Calculated properties

VW$_{2}$Si$_{6}$ [No. 71], -0.8% uniaxial strain parallel to [100] / MACE-MPA-0 (machine-learned potential) / ΔE vs. the undeformed cell: 0.947 meV atom⁻¹ / σ$_{uniaxial}$ (tensile > 0): -2.880 GPa